{"formula": "tetragonal Cl5 Nb1 S1 Tl2", "sg": "I4mm, No. 107", "xc": "r2SCAN+rVV10", "principal EFG component Vzz at the Tl site [×10²¹ V/m²]": 4.35, "asymmetry parameter of the electric field gradient at Tl": 0.15, "principal EFG component Vzz at the Nb site [×10²¹ V/m²]": -6.71, "asymmetry parameter of the electric field gradient at Nb": 0.00, "magnitude of CQ(Nb) [MHz]": 51.9, "highest NQR transition frequency for Nb [MHz]": 8.66}